DFT results

K1 S2 Ti1 in #194 was studied in DFT (r2SCAN), where its maximum local magnetic moment equals 0.78 μ_B, its spontaneous magnetization equals 0.00 T, its absolute DOS spin polarization at EF equals 0.0 % and its lowest energy among non-FM spin configurations, referenced to FM equals -1 meV per magnetic atom.
Within DFT (r2SCAN), Be1 Fe1 Ni1 Si2 in #156 is found to have a maximum local magnetic moment of 1.24 μ_B, a spontaneous magnetization of 0.24 T, an absolute DOS spin polarization at EF of 32 % and a lowest energy among non-FM spin configurations, referenced to FM of 7 meV per magnetic atom.
Experiment gives Fe1 Se2 Tl1 (C2/m) an ordered moment of 2.1 μB (for Fe, moment perpendicular to chain). Within DFT (r2SCAN), Fe1 Se2 Tl1 in #12 is found to have a maximum local magnetic moment of 3.28 μ_B, a spontaneous magnetization of 0.00 T and a lowest energy among non-FM spin configurations, referenced to FM of -515 meV per magnetic atom.
La3 Sb1 in #194 was studied in DFT (r2SCAN) (remark: the magnetic order is undecided), where its maximum local magnetic moment equals 0.09 μ_B, its spontaneous magnetization equals 0.05 T, its absolute DOS spin polarization at EF equals 3 % and its lowest energy among non-FM spin configurations, referenced to FM equals 1.2 meV per magnetic atom.
Within r2SCAN+rVV10, Nb1 Pb1 Te2 in #187 (remark: the magnetic order is undecided) is found to have a maximum local magnetic moment of 0.15 μ_B, a spontaneous magnetization of 0.03 T, an absolute DOS spin polarization at EF of 35 % and a lowest energy among non-FM spin configurations, referenced to FM of 1 meV per magnetic atom.
Within DFT (r2SCAN), ScFeC2 in P4/nmm is found to have a maximum local magnetic moment of 2.14 μ_B, a spontaneous magnetization of 0.00 T, an absolute DOS spin polarization at EF of 0.0 % and a lowest energy among non-FM spin configurations, referenced to FM of -73 meV per magnetic atom.
antiperovskite Mn3PdN was studied in DFT (r2SCAN), where its maximum local magnetic moment equals 3.32 μ_B, its spontaneous magnetization equals 0.00 T, its absolute DOS spin polarization at EF equals 0.0 % and its lowest energy among non-FM spin configurations, referenced to FM equals -104 meV per magnetic atom.
Within DFT (r2SCAN), Al1 O3 Ti1 in #155 (remark: the magnetic order is undecided) is found to have a maximum local magnetic moment of 0.64 μ_B and a spontaneous magnetization of 0.00 T.
N3 Ta2 V1 in #143 was studied in DFT (r2SCAN) (remark: the magnetic order is undecided), where its maximum local magnetic moment equals 0.23 μ_B, its spontaneous magnetization equals 0.00 T, its absolute DOS spin polarization at EF equals 0.0 % and its lowest energy among non-FM spin configurations, referenced to FM equals -1 meV per magnetic atom.
Gd1 Rb1 S2 in #166 was studied in r2SCAN+rVV10, where its maximum local magnetic moment equals 6.97 μ_B, its spontaneous magnetization equals 0.00 T and its lowest energy among non-FM spin configurations, referenced to FM equals -2 meV per magnetic atom.
Within DFT (r2SCAN), Ba1 Mn1 P2 Zn1 in #119 is found to have a maximum local magnetic moment of 3.78 μ_B, a spontaneous magnetization of 0.00 T and a lowest energy among non-FM spin configurations, referenced to FM of -264 meV per magnetic atom.
Ca8 Co1 Cu7 Sn8 in #156 was studied in DFT (r2SCAN) (remark: the magnetic order is undecided), where its maximum local magnetic moment equals 1.80 μ_B, its spontaneous magnetization equals 0.00 T, its absolute DOS spin polarization at EF equals 0.0 % and its lowest energy among non-FM spin configurations, referenced to FM equals -1 meV per magnetic atom.